{"formula": "reaction of Mo(CH₃O)₂F₄ with CH₃OH to form Mo(CH₃O)₃F₃ and HF in the gas phase", "xc": "transition-state theory with Eckart tunneling on ωB97M-V//ωB97X-D3(BJ)", "remark": "this method missed its lab check on rates", "log10 of the rate constant in cm³ molecule⁻¹ s⁻¹ (100 °C, high-pressure limit)": -21.0, "log10 of the rate constant in cm³ molecule⁻¹ s⁻¹ (200 °C, high-pressure limit)": -19.8, "log10 of the rate constant in cm³ molecule⁻¹ s⁻¹ (300 °C, high-pressure limit)": -18.9, "log10 of the rate constant in cm³ molecule⁻¹ s⁻¹ (400 °C, high-pressure limit)": -18.3}
{"formula": "H-covered InN(000-1)", "case": "reaction GaCl(g) + H* → GaHCl* (insertion in a surface bond) at a surface N atom, H on three top atoms in four, 1.30 nm² cell", "xc": "HSE06-D3(BJ)//r2SCAN+rVV10", "remark": "not checked against measurements", "activation barrier (from the adsorbed state) [eV]": 2.05, "transition-state energy (relative to the separated reactants) [eV]": 0.17, "reverse barrier [eV]": 1.04}
{"formula": "amorphous Al2O3 with 7.2 OH per nm²", "case": "C atom (bonded to 4 C; one of 2 alike) of intact adsorbed 2,2,6,6-tetramethyl-3,5-heptanedione (enol), coverage 0.45 per nm²", "xc": "r2SCAN ΔSCF on r2SCAN+rVV10 geometries", "remark": "not checked against measurements; one small patch, and a learned potential made the glass; the surface is metastable, as it has a lower form", "core-level C 1s binding-energy shift (relative to C bonded to 4 C in gaseous Hthd, a mean over 2 such atoms) [eV]": -0.07, "initial-state part of the C 1s shift (relative to C bonded to 4 C in gaseous Hthd, a mean over 2 such atoms) [eV]": 0.60, "final-state (screening) part of the C 1s shift (relative to C bonded to 4 C in gaseous Hthd, a mean over 2 such atoms) [eV]": -0.67}
{"formula": "La-doped polar orthorhombic Hf₀.₇₅Zr₀.₂₅O₂ (Pca2₁) with La on 6.25% of cation sites and charge-compensating vacancies on 1.56% of O sites", "case": "stress-free, one SQS (Hf₂₃Zr₇La₂O₆₃), homogeneous switching, polar layers become spacers and spacers become polar", "xc": "LDA", "remark": "not checked against measurements", "switching barrier [meV per formula unit]": 56.8, "energy of the reversed state relative to the start, with the dopants left in place [meV per formula unit]": 31.4, "spontaneous polarization (half the charge switched along c) [μC/cm²]": 49.5}
{"formula": "Ge₄Se₃S", "sg": "P1̄", "case": "P at an interstitial site (Pᵢ), alloy with an ordered atomic arrangement", "xc": "DD-RSH-CAM", "remark": "a lower state may be missing; may be too deep; a charge may not be stable; this method missed its lab check", "transition level above valence band (+3/+1) [eV]": 0.17, "transition level below conduction band (+3/+1) [eV]": 1.24, "transition level above valence band (0/-1) [eV]": 0.21, "transition level below conduction band (0/-1) [eV]": 1.20}
{"formula": "interstitial H near the interface of pseudomorphic Al0.5Ga0.5N on GaN(0001)", "case": "2.7 Å into the GaN from interface 1, the Ga face, (0001), of GaN against Al0.5Ga0.5N, bonded to 1 N at charge +1, bonded to 3 Ga at charge -1", "xc": "r2SCAN", "remark": "one site in one model; its depth differs with its charge; the same calculation in HSE06 missed its lab check", "transition level above valence band of GaN (+1/-1) [eV]": 2.24}
{"formula": "CH₃OH(ads) → CH₃O(ads) + H(ads) on Ru(0001) at a CH₂CHCHCH₂ precoverage of 2.0 nm⁻²", "case": "1.02 nm² of surface per periodic cell", "xc": "harmonic transition-state theory on optB88-vdW//rev-vdW-DF2", "remark": "the same calculation in rev-vdW-DF2 missed its lab check on clean surfaces' barriers; any barrier to entering the layer is left out", "log10 of the reaction probability per collision from the gas (300 °C, if the layer doesn't block it)": -1.9}
{"formula": "bare C54-TiSi2(001)", "case": "surface Ti atom (bonded to 8 Si, and to N of the adsorbate; 0.2 Å above the adsorbate-free surface's top heavy atom) beside intact adsorbed Zr(NMe2)4, coverage 0.64 per nm²", "xc": "RPBE ΔSCF on r2SCAN+rVV10 geometries", "remark": "its lab check passed, but had no case like this; the thin slab distorts; the surface is metastable, as it has a lower form; a bond of the surface opens", "core-level Ti 2p3/2 binding-energy shift (relative to the substrate's own line) [eV]": 0.64}
{"formula": "SiI₃CH₃ adsorbed on the Si-terminated Mo₅Si₃(110) surface", "xc": "optB88-vdW//rev-vdW-DF2", "remark": "the same calculation in rev-vdW-DF2 missed its lab check on binding energies", "harmonic free energy of adsorption at 10 Pa (200 °C) [eV]": 0.44, "harmonic free energy of adsorption at 10 Pa (300 °C) [eV]": 0.72, "harmonic free energy of adsorption at 10 Pa (400 °C) [eV]": 0.98}
{"formula": "wet-etch step in which aqueous F⁻ breaks the Si-Ge bond of the SiGe cluster model SiHF₂-GeH₃", "case": "1 M etchant, 3 more waters treated explicitly, associative channel", "xc": "r2SCAN-D4/SMD//B3LYP-D4", "remark": "this method missed its lab check; the change with temperature is unreliable; ωB97M-V's barriers for Ge and SiGe are far above those from measured etch rates", "log10 of the Eyring rate per bond in s⁻¹ (80 °C, 1 mol/L of etchant)": 6.6}
{"formula": "Si(110) with hydrogen termination", "case": "reaction GeH3SiH3(g) + H* → GeH3* + SiH4(g) (exchange with a surface group; the molecule's Ge atom gives one of its own H atoms to the leaving group, and takes the surface's) at a surface Si atom, calculated in a cell of 1.25 square nanometers", "xc": "HSE06-D3(BJ)//r2SCAN+rVV10 with a CCSD(T) cluster correction", "remark": "not checked against measurements", "adsorption energy before reaction (negative if bound) [eV]": -0.31, "reaction energy (from the separated reactants to the separated products) [eV]": -0.31, "reaction energy (from the separated reactants to the adsorbed products, before desorption) [eV]": -0.52, "desorption energy of the gaseous product [eV]": 0.21}
{"formula": "Ge", "sg": "Fd-3m", "case": "ordered alloy with Sb on 1 of 16 Ge sites, neutral Ge15Sb cell of symmetry R3m, in tension along [111], other stresses relaxed", "xc": "r2SCAN", "true tensile stress (at 15% tensile strain) [GPa]": 11.5, "true tensile stress (at 17.5% tensile strain) [GPa]": 11.9, "true tensile stress (at 20% tensile strain) [GPa]": 11.7, "true tensile stress (at 22.5% tensile strain) [GPa]": 9.07}
{"formula": "adsorbed rhenium cluster of 4 atoms on the clean W-terminated WC(0001) surface", "case": "lowest-energy 3D or upright configuration", "xc": "r2SCAN+rVV10", "shortest Re-Re distance within the cluster [Å]": 2.40, "shortest distance to a surface W atom [Å]": 2.53, "net Bader charge on the cluster [e]": -0.91, "net Hirshfeld spin moment on the cluster [μB]": 1.5, "adhesion energy against the free cluster frozen in this shape (positive if bound) [eV]": 15.23}
{"formula": "unpassivated Pd(111) surface", "case": "reaction CoCp(CO)2 → Co(C5H5)(CO)* + CO* (dissociative adsorption), cell cross-section 1.05 nm² parallel to the surface", "xc": "r2SCAN+rVV10", "remark": "this method missed its lab check on barriers; r2SCAN+rVV10's magnetism here may be an artefact", "activation barrier (from the adsorbed state) [eV]": 0.29, "transition-state energy (relative to the separated reactants) [eV]": -2.58, "reverse barrier [eV]": 0.78}
{"formula": "amorphous multicomponent oxide with In, Ga and Zn cations in a mole ratio of 2:3:1", "case": "Ga atom (neighbours O at 1.84, 1.85 and 1.89 Å; H at 1.55 Å; nearest metal Ga at 3.00 Å; 1.55 Å from the defect) at an O vacancy holding two H (charge 0; as two H on metals; the missing O was bonded to 1 In and 2 Ga; nearest metals In at 1.9 Å, Ga at 2.0 Å, Ga at 2.5 Å, Ga at 3.2 Å and Ga at 3.6 Å)", "xc": "LAK ΔSCF on r2SCAN geometries", "remark": "not checked against measurements; a learned potential made the glass; includes a lasting rearrangement of the glass", "core-level Ga 2p binding-energy shift (relative to its element's mean in the defect-free film) [eV]": 0.01}
{"formula": "gas-phase dissociative ionization e⁻ + Ru(OMe)3 → Ru(OMe)2⁺ + OCH3 + 2 e⁻", "xc": "CCSD(T)//ωB97X-D3(BJ)", "remark": "not checked against measurements; a ground state's spin is unsure", "thermochemical threshold energy at 0 K [eV]": 10.44}
{"formula": "a-GaZnO (Ga:Zn = 5:1)", "case": "Ga atom (bonded to 4 O; 3.59 Å from the defect) at an O vacancy holding two H (charge 0; as two H on metals; the missing O was bonded to 3 Ga; nearest metals Ga at 1.7 Å, Ga at 1.9 Å, Ga at 2.1 Å, Zn at 2.9 Å and Ga at 3.0 Å)", "xc": "HSE06 on r2SCAN geometries", "remark": "such values missed their lab check; a learned potential made the glass", "quadrupole coupling C_Q of ⁷¹Ga [MHz]": 24.0}
{"formula": "CH₂CHCHCH on Hf/N-terminated HfN(100)", "xc": "optB88-vdW//rev-vdW-DF2", "remark": "the same calculation in rev-vdW-DF2 missed its lab check", "formation energy (against CH4(g) and H2(g)) [eV]": 3.32}
{"formula": "B1 magnesia", "case": "substitutional Pt impurity at the Mg site (PtMg), net magnetization 0 μB (q = +2), 1 μB (q = +1)", "xc": "DD-r2SCAN + one-dimensional multiphonon theory with HSE06 coupling", "remark": "the carrier changes its orbital on the way; from an extrapolated curve; other routes probably dominate; such values missed their lab check badly, and real capture can be far faster", "direct multiphonon capture cross-section at 300 K (electron capture at charge +2) [cm²]": 2.1e-22}
{"formula": "rutile SnO₂(110) hydroxylated to 4.7 terminal OH and 4.7 bridging OH per nm²", "case": "O atom (in CH4InO; bonded to H and In; accepting 2 H bonds from O) of the adsorbed product of the step O-InMe2* + H2O → O-InMe(OH)* + CH4 (earlier: InMe3 binds at O-H and loses Me as CH4), θ = 0.78 nm⁻²", "xc": "r2SCAN on r2SCAN+rVV10 geometries", "remark": "the product may have lower forms", "Bader charge of O (ground state) [e]": -1.29, "Bader charge of O (with the core hole, counting its charge) [e]": -0.80, "adsorbate's gain of Bader electrons with the core hole (which overstates the charge transfer)": 0.20}
{"formula": "amorphous In-Zn oxide (In:Zn = 1:1)", "case": "metal with the most spin at an O vacancy holding one H (charge 0; with one electron trapped on metals)", "xc": "r2SCAN", "remark": "not checked against measurements; a learned potential made the glass; this method's Ga and In couplings were 30 to 70% too small in two measured radicals; the isotropic part lacks core polarization; such forms are almost never the stable ones; most sites may ionize in a larger cell; some sites have a separate and much higher structure than the next lower charge's", "isotropic ¹¹⁵In hyperfine coupling (mean over 5 sites where that is In) [MHz]": 3348, "isotropic ¹¹⁵In hyperfine coupling (lowest of 5 sites where that is In) [MHz]": 1910, "isotropic ¹¹⁵In hyperfine coupling (highest of 5 sites where that is In) [MHz]": 7072, "scatter (1σ) of the isotropic ¹¹⁵In hyperfine coupling (over 5 sites where that is In) [MHz]": 2120}
{"formula": "(Mg, Hf) co-doped layered hexagonal Al₀.₇₅Sc₀.₂₅N with 4.17% Mg and 4.17% Hf on the cation sites, layers held flat", "case": "zero stress, one Al₃₂Sc₁₂Hf₂Mg₂N₄₈ special quasirandom structure (SQS)", "xc": "HSE06 on r2SCAN+rVV10 geometries", "remark": "this method missed its lab check", "calculated band gap (counting any defect levels) [eV]": 2.95}
{"formula": "interstitial oxygen in amorphous indium gallium zinc oxide (In:Ga:Zn = 1:1:2)", "case": "at a site where it rests at charge 0 as a peroxide ion, with O bonded to Zn at 1.97 Å, In at 2.17 Å, and O bonded to Zn at 2.06 Å, Zn at 2.06 Å, Zn at 2.41 Å", "xc": "DD-PBE0", "remark": "a learned potential made the glass; not checked against measurements, and a related check on crystals missed; a single hole may be bound too weakly; one site in one model", "transition level below conduction band (0/-1) [eV]": 0.71, "transition level below conduction band (-1/-2) [eV]": 1.77, "transition level above valence band (0/-1) [eV]": 2.84, "transition level above valence band (-1/-2) [eV]": 1.77}
{"formula": "inward hopping of B at the Rh (110) facet", "case": "1.6 B atoms/nm², from the lowest-energy site within 2.15 Å below the surface to the lowest-energy site at a depth of 2.15–4.3 Å", "xc": "BEEF-vdW on rescaled rev-vdW-DF2 geometries", "remark": "not checked against measurements; a host atom moved far off its site", "overall barrier (without zero-point energy) [eV]": 1.93}
{"formula": "HfS₂ (P-3m1) with V replacing 4.17% of the Hf atoms, i.e. 6.2×10²⁰ V atoms per cm³", "case": "layered bulk, neutral dopants in a periodic supercell, undoped r2SCAN+rVV10 lattice parameters, without SOC", "xc": "r2SCAN on r2SCAN+rVV10 geometries", "remark": "not checked against measurements", "shift of the valence band edge on doping (aligned at the host's cores) [eV]": 0.021, "spectral weight kept by the valence band edge [%]": 99, "share of the valence band edge on V [%]": 0.4, "spin splitting of the valence band edge (minority minus majority) [eV]": -0.008, "shift of the conduction band edge on doping (aligned at the host's cores) [eV]": 0.009, "spectral weight kept by the conduction band edge [%]": 72}
{"formula": "shorted capacitor of tetragonal (P42/nmc) Hf0.5Zr0.5O2 (100) between RuAl(110) electrodes", "case": "8 cation planes thick, ordered alloy, clamped to the polar phase's lattice, pseudocubic indices, fourfold axis in the plane along the polar phase's long axis, CsCl-type RuAl strained to fit the film, abrupt single-domain model", "xc": "r2SCAN+rVV10", "remark": "the same calculation in HSE06 missed its lab check", "electron barrier (mean of both interfaces) [eV]": 1.30, "hole barrier (mean of both interfaces) [eV]": 3.55}
{"formula": "amorphous multicomponent oxide with In, Ga and Zn cations in a mole ratio of 1:4:1", "case": "O vacancy holding one H (charge 0; as H on metal; the missing O was bonded to 1 In, 1 Ga and 1 Zn; nearest metals Zn at 2.3 Å, Ga at 2.4 Å, In at 2.6 Å, Ga at 2.9 Å and Zn at 3.1 Å)", "xc": "r2SCAN", "remark": "not checked against measurements; a learned potential made the glass; this form is never the stable one in HSE06", "standard deviation of the whole ESR pattern from In, Ga and H hyperfine splittings [mT]": 93.0, "standard deviation of the whole ESR pattern from In, Ga and H hyperfine splittings (without the nucleus that adds most) [mT]": 7.7, "participation ratio of the spin (as a share of a cell of about 170 atoms)": 0.037}
{"formula": "amorphous Na2Si2O5", "case": "reaction Na-O + HF → Na-F + H-O of one molecule with one Na-O bond, at one 2.24 Å bond picked as typical, with the attacked Na bonded to 5 O, and the leaving O to 1 Si and 4 Na at angles of 96°, 99°, 101° and 170° to the bond", "xc": "r2SCAN+rVV10", "remark": "this method missed its lab check on reaction energies; a learned potential made the glass; other bonds change too; the search is unsure in glasses with a metal; the molecule falls apart with no barrier; the attacked bond doesn't fully break", "free energy of reaction (each gas at 1 bar, 25 °C) [eV]": -0.35, "free energy of reaction (each gas at 1 bar, 400 °C) [eV]": 0.23, "free energy of reaction (each gas at 1 bar, 900 °C) [eV]": 0.98}
{"formula": "gaseous PdMe2(PMe3)", "case": "name: dimethyl(trimethylphosphine)palladium", "xc": "ωB97M-V//ωB97X-D3(BJ)", "root-mean-square radius of the extra electron's orbital in the relaxed anion [Å]": 2.4}
{"formula": "monoclinic zirconium oxide", "sg": "P2₁/c", "case": "Si-Al pair (SiZr–AlZr), in the q = -1 charge state", "xc": "r2SCAN", "remark": "such values missed their lab check, which had only other elements", "initial-state Zr 3d binding-energy shift from the perfect crystal (one atom 3.1 Å from the defect's centre) [eV]": 0.04, "initial-state Zr 3d binding-energy shift from the perfect crystal (one atom 4.0 Å from the defect's centre) [eV]": -0.29, "initial-state Zr 3d binding-energy shift from the perfect crystal (one atom 5.4 Å from the defect's centre) [eV]": -0.39}
{"formula": "silicon carbodiimide nitride", "sg": "Aea2", "case": "substitutional Pb impurity at the Si site (PbSi)", "xc": "r2SCAN with HSE06 band edges", "remark": "spin-orbit coupling matters here, and is left out; a charge may not be stable; the host's gap may be too narrow", "transition level above valence band (0/-1) [eV]": 2.42, "transition level below conduction band (0/-1) [eV]": 3.35, "transition level above valence band (-1/-2) [eV]": 2.53, "transition level below conduction band (-1/-2) [eV]": 3.25}
{"formula": "wurtzite aluminum nitride", "case": "substitutional Se impurity at the N site (SeN), charge 0, spin 1/2, about Cs symmetry, nucleus: Al with 4 N at 1.88 to 1.92 Å, 3.27 Å from the atom with the most spin", "xc": "HSE06", "quadrupole coupling eQVzz/h of ²⁷Al [MHz]": -2.72, "field-gradient asymmetry η": 0.48, "net spin on the atom (in its Voronoi cell) [electrons]": 0.011, "net s spin on the atom (in its PAW sphere) [electrons]": 0.005, "net p spin on the atom (in its PAW sphere) [electrons]": 0.003}